| Crystal | Symmetry | Functional | Density [g/cm³] | Energy above competing phases [meV/atom] | Cohesive energy [eV/atom] |
|---|---|---|---|---|---|
| ZrSrN2 | R-3m | r2SCAN | 5.89 | -85 | 5.82 |